{"formula": "wurtzite GaN", "sg": "P63mc", "case": "Fe on Ga's site next to a vacancy of N, charge +1, spin 5/2, about Cs symmetry, nucleus: Ga with 4 N at 1.94 to 1.95 Å, 3.19 Å from the atom with the most spin, mean of 2 alike", "xc": "DD-PBE0 on HSE06 geometries", "remark": "the sign means little, as η is near 1", "quadrupole coupling eQVzz/h of ⁶⁹Ga [MHz]": 4.33}